- Zr<sub>2</sub>As in P4/nmm: DFT (r2SCAN) formation energy -0.98 eV/atom
- K2TlBiCl6 in Fm-3m: r²SCAN+rVV10 formation energy -1.56 eV/atom